B2 TiRu (space group Pm-3m), (110) surface, 10.8 Å film by DFT-r2SCAN → surface energy per unit area 2.80 J/m^2